According to RPBE//rev-vdW-DF2, the reaction H2* → 2 H* on Si-terminated TaSi2(10-12) precovered with 11.8 Si per nm² (slab area 1.53 × 10⁻¹⁴ cm² per cell) (remark: the clean surface's value is doubtful; it binds differently on the clean surface) has a ΔE_a,app (covered − clean), with gas-phase reference states of 0.03 eV. According to optB88-vdW//rev-vdW-DF2, SiH2Cl2(a) → SiH2Cl(a) + Cl(a) on Si-terminated NbSi2(10-12) predosed to a coverage of 6.5 Br atoms/nm² (slab area 1.53 × 10⁻¹⁴ cm² per cell) (remark: the same calculation in rev-vdW-DF2 missed its lab check on clean surfaces' barriers; the surface itself rearranges; the layer rearranges into a higher form than its reference, and a lower one may exist; only an estimate, as no saddle converged; it binds differently on the clean surface) has a ΔE_a,app (covered − clean), with gas-phase reference states of 1.51 eV. At the optB88-vdW//rev-vdW-DF2 level, the reaction N2H4* → 2 NH2* on Ir(111) precovered with 2.5 Me-amd per nm² (1.61 nm² cell, Me-amd: N,N'-dimethylacetamidinate) (remark: the same calculation in rev-vdW-DF2 missed its lab check on clean surfaces' barriers; the clean surface's cell may differ in width) shows a ΔE_a,app (covered − clean), with gas-phase reference states of 0.56 eV. According to RPBE//rev-vdW-DF2, the reaction NiCp(NO)* → Ni(Cp)* + NO* on Al/Ni-terminated NiAl(110) precovered with 3.0 (Cp) per nm² (slab area 1.64 × 10⁻¹⁴ cm² per cell) (remark: the clean surface's cell may differ in width) has a ΔE_a,app (covered − clean), with gas-phase reference states of 1.20 eV. According to r2SCAN+rVV10//rev-vdW-DF2, the reaction Rh(acac)(cod)* + O* → Rh(CH3C(O)CHC(CH2)O)(cod)* + OH* on Rh(111) precovered with 5.1 O per nm² (1.57 nm² cell, acac: acetylacetonate, cod: 1,5-cyclooctadiene) (remark: the same calculation in rev-vdW-DF2 missed its lab check on clean surfaces' barriers; the slab's lower magnetic state isn't used; the clean surface's cell may differ in width) has a ΔE_a,app (covered − clean), with gas-phase reference states of 0.90 eV. According to RPBE//rev-vdW-DF2, the reaction Ru(Me-amd)(CO)* → Ru(CO)* + Me-amd* on Ru(10-15) precovered with 11.8 O per nm² (1.35 nm² cell, Me-amd: N,N'-dimethylacetamidinate) (remark: the saddle has no imaginary mode on a rigid slab; the search may have missed a lower arrangement of the layer; DFT didn't follow the whole path; it binds differently on the clean surface) has a ΔE_a,app (covered − clean), with gas-phase reference states of 3.56 eV. At the rev-vdW-DF2 level, the reaction CH3CH2I* → CH2CH2I* + H* on Mo(110) precovered with 2.3 (Cp) per nm² (1.75 nm² cell) (remark: this method missed its lab check on clean surfaces' barriers; the clean surface's value is doubtful; the saddle is mainly another motion than the bond's breaking; the clean surface's cell may differ in width; further bonds break past the saddle) shows a ΔE_a,app (covered − clean), with gas-phase reference states of 0.18 eV.